Calculated properties

sulvanite-type copper tantalum sulfide, bismuth-on-sulfur substitution, 1 in 16 by DFT-PBEsol (remark: doubtful: the moment doesn't fit the electron count, so bands are partly filled on this k-mesh) -> total spin moment ms of the cell 0.547 μ_B, largest atomic spin magnetic moment 0.066 μ_B
GaAlN2 [C222], neutral N interstitial, under -1.5% of biaxial strain in the (110) plane ({100} on the underlying cubic axes), 32-atom cell by MS2 -> total spin moment ms of the cell 1 μ_B, largest atomic spin magnetic moment 0.166 μ_B
AlGa4InP6 [R3], lead-on-gallium substitution (site 1 of 2), 1 in 8 by DFT-PBE (remark: doubtful) -> total spin moment ms of the cell 0.228 μ_B, largest atomic spin magnetic moment 0.055 μ_B
Mg3FCl5 [P3m1], neutral vacant fluorine site, 36-atom cell by DFT (LDA) (remark: doubtful) -> total spin moment ms of the cell 0.000 μ_B, largest atomic spin magnetic moment 0.000 μ_B
Ca3AsCl3 [Pm-3m], oxygen-on-chlorine substitution, 1 in 12 by DFT-PBEsol (remark: doubtful) -> total spin moment ms of the cell 0.289 μ_B, largest atomic spin magnetic moment 0.024 μ_B
MnS [R-3m], P substituting for S, 1 in 14 by PBEsol+U (remark: doubtful) -> total spin moment ms of the cell 0.002 μ_B, largest atomic spin magnetic moment 4.406 μ_B
GaIn3Se2S2 [P3m1], germanium-on-indium substitution (next to 1 Ga and 3 S), 8.33% Ge by HSE03 (remark: doubtful) -> total spin moment ms of the cell 0.493 μ_B, largest atomic spin magnetic moment 0.049 μ_B
Al2GaN3 [Cm], neutral hydrogen in an interstitial position, 24-atom cell by r2SCAN+D3(BJ) -> total spin moment ms of the cell 0.958 μ_B, largest atomic spin magnetic moment 0.248 μ_B
gallium monoselenide (GaSe), silicon-on-gallium substitution in a sheet, under +2% of biaxial strain in its plane, 1 in 18 by hybrid DFT (HSE06) (remark: doubtful) -> total spin moment ms of the cell 1 μ_B
InGaO3 [R3], zinc-on-indium substitution (3-fold site), 25% Zn by DFT (LDA) -> total spin moment ms of the cell 1 μ_B, largest atomic spin magnetic moment 0.157 μ_B
GeSi3O8 [P2/m], nitrogen-on-oxygen substitution (site 4 of 4), 6.25% N by PBE+D2 -> total spin moment ms of the cell 1 μ_B, largest atomic spin magnetic moment 0.564 μ_B
BaSrHf2O6 [Cmmm], neutral Sr interstitial, 30-atom cell by DFT-PBE (remark: doubtful) -> total spin moment ms of the cell 0.222 μ_B, largest atomic spin magnetic moment 0.035 μ_B